Calculated properties

[harmonic transition-state theory on rev-vdW-DF2] the reaction Ru(C6H6)(tmm)* + O* → Ru(CH2C(CH)CH2)(C6H6)* + OH* on Ru(0001) precovered with 10.1 O per nm², 1.59 nm² cell, tmm: trimethylenemethane (remark: this method missed its lab check on clean surfaces' barriers; may be too fast, as any rise to the separated fragments isn't counted): log10 k_fwd (s⁻¹ per site, unit coverages) at 200 °C = 3.1, log10 k_fwd (s⁻¹ per site, unit coverages) at 300 °C = 4.9, log10 k_fwd (s⁻¹ per site, unit coverages) at 400 °C = 6.1
[harmonic transition-state theory on rev-vdW-DF2] the reaction Si3H8* → SiH3SiH2* + SiH3* on Si-terminated MnP-type RhSi(011) (axes b < a < c) precovered with 12.6 Si per nm², 1.58 nm² cell (remark: this method missed its lab check on clean surfaces' barriers; the search may have missed a lower arrangement of the layer): log10 of the forward rate coefficient in s⁻¹ at 200 °C = 4.8, log10 of the forward rate coefficient in s⁻¹ at 300 °C = 6.0, log10 of the forward rate coefficient in s⁻¹ at 400 °C = 6.9, common logarithm of the rate constant of the back reaction in s⁻¹ per site, at 300 °C and unit coverages = -2.6, log10 of the fraction of gas-phase collisions with the surface that lead to reaction at 300 °C = -5.6
[HSE06] diamond cubic Si (space group Fd-3m), B on Si's site next to Se on Si's site, charge 0, spin 1/2, about Cs symmetry, nucleus: Si with 4 Si at 2.36 Å, 5.85 Å from the atom with the most spin, mean of 4 alike (remark: probably depends on the cell's size; the isotropic part lacks core polarization): isotropic part of the ²⁹Si hyperfine tensor = -14.9 MHz, anisotropic ²⁹Si hyperfine constant b (A∥ = a + 2b) = -0.40 MHz
[r2SCAN] amorphous In-Zn oxide (In:Zn = 1:2), O atom (of a hydroxyl; neighbours Zn at 1.95 Å (which has 4 O), Zn at 1.97 Å (4 O), Zn at 2.03 Å (4 O); H at 1.028 Å; 1.03 Å from the defect) at interstitial H (charge +1; as a hydroxyl; nearest metals Zn at 2.3 Å, Zn at 2.4 Å, Zn at 2.6 Å, Zn at 2.6 Å and Zn at 2.6 Å) (remark: not checked against measurements; a learned potential made the glass; without the cell's charged background, about 0.2 eV higher per unit of positive charge; with the core hole its sign may differ): O 1s binding energy shift without final-state effects, relative to the O average in the defect-free film = 1.05 eV, initial-state O 1s core-level binding energy shift relative to the same atom in the defect-free structure = 1.48 eV
[r2SCAN] Ta2N (space group P-3m1), free-standing (0001) slab, 0.49 nm thick,, 3 atomic layers, Ta termination top and bottom, bulk-truncated d12(Ta–N) = 1.26 Å (remark: this method missed its lab check on elements' work functions): WF = 4.88 eV
[r2SCAN] amorphous ternary oxide containing gallium and zinc in a mole ratio of 1 to 2, O atom (bonded to 1 Ga and 3 Zn; 3.32 Å from the defect) at an O vacancy (charge +2; the missing O was bonded to 4 Zn; nearest metals Zn at 2.4 Å, Zn at 2.5 Å, Zn at 2.7 Å, Zn at 2.8 Å and Zn at 3.2 Å) (remark: not checked against measurements; a learned potential made the glass; without the cell's charged background, about 0.2 eV higher per unit of positive charge; with the core hole its sign may differ): O 1s binding energy shift without final-state effects, relative to the O average in the defect-free film = 0.33 eV, initial-state O 1s core-level binding energy shift relative to the same atom in the defect-free structure = 0.16 eV
[PBEsol] diffusion of the interstitial C along the (101)[010] symmetric tilt grain boundary in θ-CuAl2 (remark: not checked against measurements; a lower structure of the clean boundary exists): segregation energy referenced to the identical defect in bulk CuAl2 (negative values favor segregation) = -0.62 eV
[rev-vdW-DF2] surface step Cu(CH3C(CH2)CH3)* → Cu* + CH3C(CH2)CH3* on the Al/Cu-terminated η2-CuAl(001) surface (axes b < c < a) (remark: this method puts whole depositions too far uphill): reaction energy at infinite separation of the adsorbed species = -0.08 eV
[HSE06] monoclinic ZrO2, C substitutional on O (CO), on O bonded to 4 Zr at 2.21 Å on average, magnetization 1 μB per cell at charge +1 and 0 μB per cell at charge 0, not the lowest-energy form at charge +1 (remark: one charge is never the lowest (negative U); the host also self-traps holes; such values missed their lab check): 0 K emission peak width (FWHM) for capture of a VBM hole by the 0 charge state = 0.55 eV
[rev-vdW-DF2//r2SCAN+rVV10] CF4 adsorbate on a clean In0.5Ga0.5As(110) substrate, coverage 0.69 × 10¹⁴ cm⁻², molecular state (remark: the same calculation in r2SCAN+rVV10 missed its lab check; the alloy is an ordered stand-in): adsorption energy, defined as E(adsorbate/surface) − E(surface) − E(free adsorbate) = -0.14 eV
[r2SCAN+rVV10//rev-vdW-DF2] SiHOC(CH3)(CHC(CH3)(O)) adsorbate on Pt(111) (remark: the same calculation in rev-vdW-DF2 missed its lab check): E_form using CH4, H2O, SiH4 and H2 gases as references = 1.93 eV
[PBEsol] interstitial F at the Si-terminated NiSi2(111)/Ta-terminated WC-type TaN(0001) coincidence interface, one solute atom per 0.88 nm², with TaN strained -1% and -1% to fit a 7:12 surface-cell match at 10.9° rotation (remark: not checked against measurements; an idealized interface, with no sites tried inside the TaN): segregation energy of the most favorable segregation site, with respect to an interstitial site in bulk NiSi2 (negative for binding) = -1.49 eV
[r2SCAN] intergranular diffusion of O along the Σ5 (310)[001] symmetrical tilt boundary in fcc Ir (remark: this method missed its lab check): energy difference between substitutional O and the most stable state of O there = 0.43 eV, E(O_i) − E(most stable O state there) = 0.00 eV
[rev-vdW-DF2] CH3CH2C(ads) → CH3CHC(ads) + H(ads) on C54-TiSi2(131) (Si/Ti termination, a < b < c): dTS(C-H), breaking bond = 1.65 angstrom, ν_imag of the transition state (magnitude, slab frozen) = 776 cm-1, Bader charge on the adsorbate in the transition state (net) = -1.88 e, ΔZPE‡ (forward) = -0.16 eV
[PBEsol] β-Si3N4(0001) with 6.0 NH2/nm² and 6.0 NH/nm², band of the rock of CH3 bonded to C (mixed with the Mo-N stretch of N bonded to C and Mo; the highest in wavenumber of 4 such; one mode per cell) at the reacting site after the step N-H* + Mo(NtBu)2(NMe2)2 → N-Mo(NtBu)2(NMe2)* + HNMe2, in-plane cell area of 1.5 nm² (remark: not checked against measurements; the product may have lower forms): IIR per cell (E ⊥ surface) = 1.1 km/mol
[DD-PBE0 on r2SCAN geometries] isolated Ni atom dissolved interstitially in an amorphous Si-rich SiN:H dielectric (H atomic fraction 13%), total charge 0, sample mean over the set of cells (remark: not checked against measurements; the glass is a bond-switching model): Em (10 Å, from lowest-energy site) = 1.91 eV
[B3LYP-D4/C-PCM] first transition state in the aqueous oxidation of the Si-Si bond of SiH3-SiH3 (a cluster model of silicon) by H2O2, 2 further explicit waters, etchant at 1 mol/L, multistep oxidation; at this point: Si-O forms: r(Si–Si_leaving) = 2.340 angstrom, modulus of the imaginary frequency ωi = 42 cm-1
[ωB97M-V//r2SCAN+rVV10] non-crystalline AlF3, ligand transfer F* + TiCl4 → Cl* + TiFCl3, which hands Cl to a top Al atom (originally bonded to 5 F), surface area of 1.39 nm² per cell (remark: r2SCAN+rVV10 missed its lab check on barriers; a lower path may exist; one site of one small amorphous model; the barrier may be largely the molecule's release from another site): Ea from the adsorbed state = 0.70 eV, transition-state energy relative to the separated reactants = -0.10 eV, reverse barrier from the adsorbed products = 0.88 eV, overall barrier including desorption (largest rise from any state to a later one) = 1.04 eV
[G0W0@ωB97X-D3(BJ)//ωB97X-D3(BJ)] gaseous AsPhCl2, name: dichloro(phenyl)arsine (remark: not checked against measurements): ionization energy of occupied level 16, counted from the highest, degenerate levels grouped = 20.1 eV, ionization energy of occupied level 17, counted from the highest, degenerate levels grouped = 20.4 eV, ionization energy of occupied level 18, counted from the highest, degenerate levels grouped = 24.0 eV, ionization energy of occupied level 19, counted from the highest, degenerate levels grouped = 24.7 eV, ionization energy of occupied level 20, counted from the highest, degenerate levels grouped = 25.9 eV, ionization energy of occupied level 21, counted from the highest, degenerate levels grouped = 26.9 eV
[r2SCAN ΔSCF on r2SCAN+rVV10 geometries] amorphous InGaZnO4 bearing 6.9 OH groups per square nanometer, surface Zn atom (bonded to 4 O; 2.6 Å below the adsorbate-free surface's top heavy atom) beside intact adsorbed HF, surface coverage 0.86 nm⁻² (remark: its lab check passed, but had no case like this; one small patch, and a learned potential made the glass; the surface is metastable, as it has a lower form; at best metastable, as a reacted form is lower; a bond of the surface opens): EB(Zn 2p3/2) − EB(substrate Zn 2p3/2) = 0.18 eV, initial-state contribution to the Zn 2p3/2 core-level shift relative to the substrate peak = 0.00 eV, Zn 2p3/2 XPS shift due to final-state effects, measured from the substrate's own peak = 0.18 eV
[HSE06] zinc-blende GaSb, vanadium substitutional on Ga, lowest-energy configuration for each charge state (remark: not checked against measurements): lowest principal value of the elastic dipole tensor for q = -1, EF = E_VBM (positive = expansive) = 0.5 eV, intermediate principal value of the elastic dipole tensor (positive = expansive) for charge state -1, Fermi level at the VBM = 0.5 eV, most positive principal value of the elastic dipole tensor for charge state -1, Fermi level pinned at the VBM (positive for an expansive defect) = 4.4 eV
[RPBE//rev-vdW-DF2] chlorine transfer to the surface (SiCl4* → SiCl3* + Cl*) on Si-terminated CoSi2(111) with an initial Si adatom density of 16.1 nm⁻², in-plane cell area 1.12 nm² (remark: the reactant is unbound in this method, so this means little): activation energy (Ea) relative to the adsorbed reactant state = 1.21 eV
[PBEsol] diffusion of the pair of substitutional P and a vacancy on Si sites along the coincidence interface of tetragonal MoSi2(110) with N-terminated TiN(111), 4:9 coincidence cell, rotation angle 0.1°, TiN strained by 0.9% and 0.6% (remark: the same calculation in r2SCAN missed its lab check; an idealized interface): barrier height for diffusive migration along [-111] = 1.86 eV, Em (in-plane, ⊥ [-111]) = 1.86 eV, excess migration barrier over bulk for the easiest direction = 1.03 eV, migration barrier in the easiest direction minus the bulk's, plus the segregation energy = 0.10 eV
[PBEsol (partly with r2SCAN force constants) + T-matrix and Boltzmann transport] 4H-SiC, Ta interstitial defect (Ta_i), 4H host, orientation-averaged, 1×10²⁰ defects per cm³ in charge state +3, scattering by free electrons and holes omitted (remark: the same calculation in r2SCAN missed its lab check on dopants that give free carriers; the defect's scattering is probably a little low; from a small supercell, whose images affect the defect strongly): reduction in lattice thermal conductivity at 300 K = 78 %, extra thermal resistivity at T = 300 K = 8.4 m K/kW
[HSE06 + one-dimensional multiphonon theory] anatase TiO2 (space group I41/amd), Co substitutional on Ti (CoTi), M_tot = 3 μ_B at q = 0, M_tot = 4 μ_B at q = -1, metastable state at q = 0 (remark: the same atoms are lower as another defect; a lower electronic state was found; other routes probably dominate; depends on where the coupling is taken; such values missed their lab check badly, and real capture can be far faster): σn (direct multiphonon, 300 K, q = 0) = 1.4e-22 cm², σn (direct multiphonon, 150 K, q = 0) = 4.3e-23 cm², σn (direct multiphonon, 450 K, q = 0) = 6.6e-22 cm², electron capture coefficient Cn at 300 K by direct multiphonon capture, initial charge state 0 = 1.8e-15 cm³/s, thermal activation energy of σn near 300 K, electron capture at q = 0 = 0.08 eV
[r2SCAN+rVV10] single F adatom on the Rh(110) surface (remark: not checked against measurements; the slab's magnetism may be an artefact): atomic adsorption energy with respect to the isolated atom (negative means binding) = -3.959 eV
[LDA] perovskite-type BaZrO3 co-doped on the Zr sublattice with 1 Zn and 2 Ta per 8 formula units, zero-stress geometry in P4/m, lowest-energy atomic arrangement found, axes chosen so that apc ≤ bpc ≤ cpc (remark: the same calculation in PBEsol on the r2SCAN+rVV10 structure missed its lab check): electronic dielectric constant along a = 5.00, ε^∞_bb = 4.96, optical dielectric constant along the c axis = 4.96
[HSE06] O interstitial near the amorphous HfO2/amorphous In3GaZn2O8 interface, depth of 5.4 Å in amorphous In3GaZn2O8 from interface 2, 2 O neighbor(s) in charge state +2, 2 In and 1 Zn neighbor(s) in charge state -2 (remark: one site in one model; a metastable level; the glass itself may hold the carrier; its depth differs with its charge; this method missed its lab check): thermodynamic transition level ε(+2/+1) relative to the valence band maximum of amorphous In3GaZn2O8 = 0.97 eV, thermodynamic transition level (+2/+1), energy below the conduction band minimum of amorphous In3GaZn2O8 = 1.29 eV, thermodynamic transition level ε(+2/+1) relative to the valence band maximum of amorphous HfO2 = 1.15 eV, thermodynamic transition level (+2/+1), energy below the conduction band minimum of amorphous HfO2 = 4.40 eV, thermodynamic transition level ε(+1/0) relative to the valence band maximum of amorphous In3GaZn2O8 = 0.62 eV, thermodynamic transition level (+1/0), energy below the conduction band minimum of amorphous In3GaZn2O8 = 1.64 eV
[DD-r2SCAN] alpha-quartz SiO2 (space group P3221), B substitutional on Si adjacent to a Cu interstitial defect (B_Si–Cu_i), M_tot = 1 μ_B at q = -1, M_tot = 0 μ_B at q = -2, metastable state at q = -2 (remark: one charge is never the lowest (negative U); such values missed their lab check): vertical photoluminescence energy for electron capture at charge -1 = 0.35 eV, vertical photoionisation energy for electron release from charge state -2 = 3.67 eV, vertical photoluminescence energy for hole capture at charge -2 = 6.91 eV, vertical photoionization energy for hole emission from charge state -1 = 10.23 eV
[PBEsol on HSE06 geometries] rutile SnO2 (space group P42/mnm), Ga on Sn's site next to Zn on Sn's site, charge -2, spin 1/2, about Cs symmetry, nucleus: Sn with 6 O at 2.01 to 2.09 Å, 4.74 Å from the atom with the most spin (remark: the isotropic part lacks core polarization): a_iso(¹¹⁹Sn) = 34.8 MHz, anisotropic ¹¹⁹Sn hyperfine coupling constant b (A∥ = a + 2b) = 0.46 MHz
[r2SCAN+rVV10] GaN(0001), 3/4 OH- and 1/4 H2O-terminated at the surface Ga atoms, reaction O-H* + AlMe3 → O-AlMe2* + CH4 (first ligand exchange), A = 1.05 nm² per surface cell (remark: this method missed its lab check on barriers; the polar slab has an unscreened field): transition-state energy relative to the separated reactants = -1.03 eV, reverse barrier from the adsorbed products = 2.04 eV
[HISS] Ga vacancy near the GaAs(110)/HfO2 interface, 7.1 Å from interface 2 on the GaAs side, lower GaAs (110) abutting HfO2, 4×As coordination (remark: one site in one model; the defect moves or rebonds away from this site; the same calculation in HSE06 missed its lab check): Fermi level position above the GaAs VBM where the stable charge state changes between +3 and +1 = 0.27 eV, Fermi level position above the GaAs VBM where the stable charge state changes between +1 and -2 = 0.58 eV